{"compound": "single Mn adatom at a close-packed step of Ag(100)", "method": "RPBE", "remark": "the same calculation in r2SCAN+rVV10 missed its lab check on barriers", "diffusion barrier for hops on the terrace above the step [eV]": 0.452, "diffusion barrier for hopping along the lower step edge [eV]": 0.313, "barrier for adatom descent by rolling over the step edge, from the upper-edge site [eV]": 0.575, "ESB for a descending hop (descent transition state relative to terrace transition state) [eV]": 0.193, "activation energy for step descent via the exchange mechanism, starting at the upper edge [eV]": 0.235, "Ehrlich–Schwöbel barrier via atomic exchange (saddle-point energy at the step minus that on the terrace) [eV]": -0.147}